[transition-state theory on rev-vdW-DF2//r²SCAN+rVV10] bare (110) face of molybdenum, reaction Mo(CO)6 → Mo(CO)5* + CO*, 1.12 nm² cell, gas at 10 Pa (remark: this method missed its lab check on sticking probabilities; a higher saddle may lie on the way; the adsorbed molecule has a nearly broken bond): log10 of the site-normalised net rate (s⁻¹) at 150 °C, parallel reactions not considered = 4.2, log10 of the site-normalised net rate (s⁻¹) at 250 °C, parallel reactions not considered = 4.1, log10 of the site-normalised net rate (s⁻¹) at 350 °C, parallel reactions not considered = 4.1, log10 of the site-normalised net rate (s⁻¹) at 450 °C, parallel reactions not considered = 3.9
[r²SCAN+rVV10] amorphous Si3N4 with 4.3 NH2 and 4.3 NH per 100 Å² of surface, reaction Hthd → thd* + H* (by O-H scission, opening one of the surface's Si-N bonds; Hthd = 2,2,6,6-tetramethyl-3,5-heptanedione (enol)), 2.33 nm² cell (remark: not checked against measurements; its edge-sharing tetrahedra may be unusually reactive; one patch of a glass that a learned potential made; the slab has a lower form): ΔEr for forming the adsorbed products from the non-interacting reactants = -0.59 eV
[HSE06] diamond cubic Si (space group Fd-3m), interstitial Mn, charge 0, spin 3/2, about C3v symmetry, nucleus: Mn with 10 Si at 2.42 to 2.79 Å, part of the defect and with the most spin (remark: transition-metal guests' couplings missed their lab check; the orbital term is left out, and may be large): ⁵⁵Mn principal hyperfine coupling constant of smallest magnitude = -127 MHz, intermediate-magnitude principal value of the ⁵⁵Mn hyperfine tensor = -152 MHz, largest-magnitude principal value of the ⁵⁵Mn hyperfine tensor = -152 MHz, core-polarization contribution to the ⁵⁵Mn isotropic hyperfine constant = -290 MHz
[scalar-relativistic r²SCAN] single gas-phase pair of neutral C and Co atoms, lowest electronic state found, the interaction energy over the bare nuclei's repulsion (remark: not checked against measurements): ratio of the interatomic potential to the unscreened nuclear Coulomb repulsion at 0.35 Å = 0.138, ratio of the interatomic potential to the unscreened nuclear Coulomb repulsion at 0.4 Å = 0.113, ratio of the interatomic potential to the unscreened nuclear Coulomb repulsion at 0.45 Å = 0.0917, ratio of the interatomic potential to the unscreened nuclear Coulomb repulsion at 0.5 Å = 0.0738
[r²SCAN molecular dynamics] α-cristobalite SiO2(101) with 4.9 OCH3 per nm², recoil ejection of H from the surface, kick along the outward normal to the H atom, which has 1 H-C bond to the surface and is outermost, 1.63 nm² cell at 0 K, one trajectory after a recoil of 4.96 eV: kinetic energy of the hydrogen atom's motion normal to the surface at 1.88 fs into the trajectory = 3.16 eV, kinetic energy of the hydrogen atom's motion normal to the surface at 4.51 fs into the trajectory = 1.24 eV, kinetic energy of the hydrogen atom's motion normal to the surface at 8.66 fs into the trajectory = 0.54 eV, kinetic energy of the hydrogen atom's motion normal to the surface at 14.52 fs into the trajectory = 0.30 eV, kinetic energy of the hydrogen atom's motion normal to the surface at 21.93 fs into the trajectory = 0.20 eV
[rev-vdW-DF2//r²SCAN+rVV10] initially bare AlN(10-10), after adsorbing 4.3 HBr per nm², 0.93 nm² cell: change in the vacuum level from the unmodified surface, with potentials aligned deep in the slab = 1.40 eV
[rev-vdW-DF2] dissociation of MoO(NH)(OH)Cl* into MoO(OH)Cl* and NH* on Mo/N-terminated β-Mo2N(001) (remark: this method puts whole depositions too far uphill): energy change of the surface reaction, each species adsorbed on its own = 0.28 eV
[r²SCAN+rVV10] α-AlF3(01-12) + 1 AlF3, ligand transfer F* + BBr3 → Br* + BFBr2, which hands Br to the added Al atom (originally bonded to 5 F), 1.92 nm² cell (remark: not checked against measurements): E_ads of the reactant prior to reaction (more negative = stronger binding) = -0.74 eV, reaction energy from the separated reactants to the separated products = -0.34 eV, ΔE_rxn (separated reactants → adsorbed products, before desorption) = -1.10 eV, energy change on desorption of the gaseous product = 0.76 eV
[r²SCAN] bromellite (beryllium oxide), interstitial B (B_i) (remark: the spin is unsure; a lower state may be missing; the guest may have taken a host atom's site): number of unpaired electrons in the +3 charge state = 0.0
[HSE06 ΔSCF on r²SCAN geometries] a-InGaZnO4, In atom (with a share of the trapped electrons; neighbours O at 2.21, 2.22, 2.22 and 2.25 Å; H at 1.97 Å; nearest metal In at 2.87 Å; 1.97 Å from the defect) at an O vacancy holding one H (charge -1; as H on metal; the missing O was bonded to 2 In and 1 Zn; nearest metals In at 2.0 Å, In at 2.1 Å, Zn at 2.4 Å, Ga at 2.8 Å and Ga at 2.9 Å) (remark: not checked against measurements; a learned potential made the glass; metals trap two of the electrons, and in HSE06 such forms are almost never as stable as charge +1; without the cell's charged background, about 0.2 eV higher per unit of positive charge): In 3d BE shift vs. mean In BE of the defect-free film = -0.29 eV
[RPBE//rev-vdW-DF2] the reaction Ta((CH3)3CNH)N* → TaN* + (CH3)3CNH* on N-terminated ε-TaN(10-11) (remark: an earlier saddle may be higher): barrier height from the adsorbed reactant to the transition state = 0.65 eV
[PBEsol] t-ZrO2:Ca (P42/nmc) with 3.12% Ca on the cation sublattice and 1.56% charge-compensating V_O on the O sublattice, clamped to the polar phase's (001) plane at 0% biaxial strain, in its own lowest orientation, one quasi-random Zr31CaO63 cell (remark: the same calculation in r2SCAN+rVV10 missed its lab check): energy referenced to the polar Pca21 film = 22.0 meV per formula unit
[PBE0-D3(BJ)/SMD//B3LYP-D4 with 12 explicit outer waters] reaction between neutral C2H7NO and the [Ag(H2O)4]⁺ cation in water that yields [Ag(C2H7NO)(H2O)]⁺ and releases 3 H2O, ligand, in any protonation state: ethanolamine (remark: the same calculation in ωB97M-V/SMD missed its lab check; the method's mean absolute error on like measurements is 2.2 log units): log K for binding at 25 °C = 4.2
[rev-vdW-DF2] a single Pt adatom on bare α-Al2O3(0001), unreacted with the surface (remark: the same calculation in r2SCAN+rVV10 missed its lab check; the program warned about an electronic state): Eb = E_slab + E_atom − E_slab+atom = 2.43 eV
[r²SCAN ΔSCF on r²SCAN+rVV10 geometries] aminated (001) surface of monoclinic HfO2 with 3.8 bridging NH2 and 3.8 bridging OH groups per nm², C atom (in C3H9Si; bonded to 3 H and Si; one of 3 alike) of the adsorbed product of the step N-H* + SiMe3(NMe2) → N-SiMe3* + HNMe2, coverage 0.95 per nm² (remark: not checked against measurements; the surface is metastable, as it has a lower form; the product may have lower forms): XPS chemical shift of C 1s with respect to C bonded to 3 H and one Si in gaseous (dimethylamino)trimethylsilane = -1.20 eV, C 1s BE shift (initial-state only, vs. C bound to 3 H and Si in TMSDMA gas) = -0.24 eV, final-state term of ΔEB(C 1s) relative to C bonded to 3 H and Si in gaseous (CH3)3SiN(CH3)2 = -0.96 eV
[r²SCAN + Landauer transport] C at the (11-21)[1-100] symmetric tilt grain boundary in hcp Ru, interstitial, 4.77 solute atoms per nm² (remark: this method missed its lab check on pure metals' clean boundaries): excess specific resistance relative to the clean boundary = 0.25 fΩ m², ASR (area-specific resistance) = 0.645 fΩ m², mean electron reflection probability = 50.4 %, Landauer conductance per unit cross-sectional area = 0.7803 ×10¹⁵ S/m²
[LAK + defect scattering theory] tungsten (W) (space group Im-3m), substitutional Ta (Ta_W) (remark: spin-orbit coupling would change it): specific residual resistivity (dilute limit) = 0.634 μΩ cm per at.%
[r²SCAN on r²SCAN+rVV10 geometries] pristine RuAl(110), surface Al atom (bonded to 6 Ru and 3 Al, and to O of the adsorbate; level with the adsorbate-free surface's top heavy atom) beside reacted HCOOH (split into CHO2 (on Al and Ru) and H (on Ru)), coverage 1.00 per nm² (remark: other products may be lower): net Bader charge of the aluminum atom in the ground state = 1.99 e, Bader charge on Al in the core-hole state, including the charge of the hole = 0.80 e
[ωB97M-V//ωB97X-D3(BJ)] gaseous Co(NH2), name: amidocobalt: Co 4s weight in the excess-electron MO of the relaxed anion = 61 %, N 2p weight in the excess-electron MO of the relaxed anion = 10 %, N 2s weight in the excess-electron MO of the relaxed anion = 4 %, residual weight of the relaxed anion's extra-electron orbital after projecting out the occupied free-atom shells = 21 %, √⟨r²⟩ of the excess-electron orbital at the anion's equilibrium structure = 2.3 angstrom
[RPBE-D3(0) on r²SCAN+rVV10 geometries] one CO molecule on free-standing monolayer h-BN with a ten-atom hole (two fused rings) whose 8 rim atoms each carry one H, the relaxed defect's two sides differ, and one is called the upper (remark: r2SCAN+rVV10 missed its lab check on the few such cases measured; partly strain, at r2SCAN+rVV10's lattice constant): barrier to pass through the sheet from its physisorption well on the upper side = 0.11 eV
[r²SCAN+rVV10] TiO2 in the rutile structure, (111) film at -3% biaxial strain, space group Cm (remark: not checked against measurements): energy cost of straining the stress-free cell = 83.0 meV per formula unit, mean of the two in-plane principal stresses (tension taken as positive) = -15.0 GPa
[harmonic transition-state theory on rev-vdW-DF2] surface reaction Co(CH3CH(CH3)NCHCNCH(CH3)CH3)_ads → Co_ads + CH3CH(CH3)NCHCNCH(CH3)CH3_ads on Co/Si-terminated CoSi(100) (remark: this method missed its lab check on barriers): log10 of the forward rate constant in s⁻¹ at 200 °C = 0.8, log10 of the forward rate constant in s⁻¹ at 300 °C = 3.0, log10 of the forward rate constant in s⁻¹ at 400 °C = 4.6, log10 of the reverse reaction rate per site in s⁻¹ at unit coverages and 300 °C = 7.3
[rev-vdW-DF2] the reaction HMe-amd* → Me-amd* + H* on Si-terminated NiSi2(111), HMe-amd: N,N'-dimethylacetamidine, Me-amd: N,N'-dimethylacetamidinate: d(N–H) at the transition state for the bond being cleaved = 1.53 angstrom, imaginary frequency of the transition state (magnitude, rigid slab) = 966 cm^-1, total net Bader charge of the adsorbed species in the TS geometry = -0.81 e, change in forward activation energy on including zero-point energy = -0.20 eV
[rev-vdW-DF2//r²SCAN+rVV10] hydroxylated β-Ga2O3(010), with 5.8 terminal OH and 5.8 bridging OH per nm², reaction O-H* + O-GaEt2* → (O)2GaEt* + C2H6 (later ligand exchange; following O-H* + GaEt3 → O-GaEt2* + C2H6; the grafted Ga is bonded to one O and one OH of the surface), 1.37 nm² cell (remark: not checked against measurements): ΔE_rxn (separated products) = -0.30 eV, ΔE_rxn (separated products, best site found) = -0.39 eV, reaction energy to the adsorbed products, before desorption = -0.63 eV, ΔE_des of the gaseous product = 0.32 eV
[ωB97M-V/C-PCM//B3LYP-D4] aqueous oxidation of the Si-Si bond of SiF-Si across the dimer of a nine-atom cage cut from Si(100) and capped with H (a cluster model of silicon) by HO2⁻, 3 further explicit waters, etchant at 1 mol/L, multistep oxidation (remark: this method missed its lab check): Gibbs energy of activation at 25 °C taken as the largest increase from the reactants or any preceding minimum on or off the reaction path = 61.3 kJ/mol, log10 k (Eyring, per bond, k in s⁻¹, 25 °C, 1 M etchant) = 2.0
[PBEsol (partly with r²SCAN force constants) + T-matrix and Boltzmann transport] 3C-silicon carbide (space group F-43m), Br substituting for C (Br_C), charge +3, no free-carrier scattering, 1e20 defects/cm³ (remark: the same calculation in r2SCAN missed its lab check on dopants that give free carriers; may not be converged in the phonon mesh; from a small supercell, whose images affect the defect strongly): lattice thermal conductivity κL at room temperature in the mass-only approximation for defect scattering = 211 W/(m K)
[r²SCAN-D4//ωB97X-D3(BJ)] gas-phase dissociative ionization e⁻ + iPr → CH3CH⁺ (rearranged) + CH3 + 2 e⁻, parent molecule: isopropyl radical (remark: not checked against measurements): minimum energy thermochemically required for the reaction at 0 K = 11.41 eV
[r²SCAN ΔSCF on r²SCAN+rVV10 geometries] gaseous methanesulfonic acid (MeSO3H), O atom (bonded to H and S), isolated molecule: oxygen 1s ionisation energy referred to the vacuum level and calibrated against one measured line = 540.30 eV, ΔEB(O 1s) relative to O bound to 2 H in H2O(g) = 0.40 eV, O 1s initial-state shift vs. O bound to 2 H in H2O(g) = 1.73 eV, final-state effect on the O 1s core-electron binding energy shift from O bonded to 2 H in gaseous H2O = -1.33 eV
[LAK ΔSCF on r²SCAN geometries] amorphous In-Zn-O with In:Zn = 1:3, Zn atom (with a share of the trapped electrons; neighbours O at 2.01, 2.01 and 2.12 Å; nearest metal Zn at 2.44 Å; 4.29 Å from the defect) at interstitial H (charge -1; as a hydroxyl; nearest metals Zn at 2.2 Å, Zn at 2.4 Å, Zn at 2.4 Å, In at 2.6 Å and Zn at 2.7 Å) (remark: not checked against measurements; a learned potential made the glass; it may ionize in a larger cell; metals trap two of the electrons, and in HSE06 such forms are almost never as stable as charge +1; includes a lasting rearrangement of the glass; without the cell's charged background, about 0.2 eV higher per unit of positive charge): Zn 2p BE shift vs. mean Zn BE of the defect-free film = -0.06 eV
[PBE0-D3(BJ)//ωB97X-D3(BJ)] gas-phase dissociative ionization e⁻ + Ta(OMe)5 → Ta(OMe)4 + OCH3⁺ (rearranged) + 2 e⁻ (remark: not checked against measurements): minimum energy thermochemically required for the reaction at 0 K = 11.61 eV
[rev-vdW-DF2] N/NbSi2(10-12) adlayer system with atomic N on the Si termination, 1.53 nm² cell (remark: not checked against measurements; the surface itself rearranges): average formation energy per adsorbate at a coverage of 2.0 nm⁻², relative to gas-phase N2 = -1.20 eV, average formation energy per adsorbate at a coverage of 3.9 nm⁻², relative to gas-phase N2 = -1.11 eV, average formation energy per adsorbate at a coverage of 5.9 nm⁻², relative to gas-phase N2 = -1.03 eV, average formation energy per adsorbate at a coverage of 11.7 nm⁻², relative to gas-phase N2 = -0.83 eV
[r²SCAN+rVV10//rev-vdW-DF2] reaction Ti(N(CH3)2)2Cl2(g) + 15/4 [AlH(CH3)2]2(g) → Al3Ti(s) + 2 Al(N(CH3)2)(CH3)2(g) + 2 Al(CH3)2Cl(g) + 1/2 AlH2(CH3)(g) + 13/2 CH4(g) (remark: this method missed its lab check, putting depositions too far uphill): ΔE_elec of reaction = -2.47 eV, Gibbs reaction energy at 200 °C, all gases at 1 bar each = -5.70 eV, Gibbs reaction energy at 300 °C, all gases at 1 bar each = -6.42 eV, Gibbs reaction energy at 400 °C, all gases at 1 bar each = -7.12 eV